DFT results

formula & symmetry & system & functional & remark & result \\
\hline
orthorhombic Zr2TiVSi4 & Pmmm, No. 47 & at 5 GPa & PBE & - & volume 15.4 Å³ per atom \\
monoclinic CoPt2NiSi4 & Pm, No. 6 & - & PBE & - & lattice constant a 5.317 Å; lattice constant b 3.476 Å; lattice constant c 5.897 Å; density 9.449 g/cm³; mean distance to the nearest neighbour 2.335 Å; β of the conventional cell 90.54 ° \\
tetragonal ZrO2 & P42/nmc, No. 137 & - & PBE+U & doubtful & hole mass (harmonic mean over directions) 1.488 m_e \\
tetragonal ScInP2 & P4/mmm, No. 123 & - & LDA & - & volume 19.1 Å³ per atom \\